Simulation summary

According to r2SCAN meta-GGA, the Ca-Pd-Al compound Ca₂Pd₄Al₃ in Cmce has an ε_2 at 3 eV excluding the intraband (Drude) term of 7.5 and an ε_2 at 5 eV excluding the intraband (Drude) term of 5.2.